Calculated properties

| crystal | symmetry | method | remark | top optical phonon [cm⁻¹] |
|---|---|---|---|---|
| Ga2RaBr6 | R3, no. 146 | r2SCAN+D3(BJ) | without LO-TO splitting | 306 |